Computed values

Compound  Symmetry  System  Functional  Result
In1 O4 P1  I41/amd, tetragonal  -  r2SCAN  electronic permittivity by r2SCAN 3.24
Ca5 F5 O7 W1 Y1  P1, triclinic  -  r2SCAN+rVV10  formation energy -3.6 eV/atom
MgZr3N4  I4/mmm  -  r2SCAN  density 6.30 g/cm³; energy above competing phases 14 meV/atom; cohesive energy 6.54 eV/atom; states at Fermi level 0.22 per eV per atom
beta-AgI  P63mc  (11-20) surface  r2SCAN  ionization energy 6.0 eV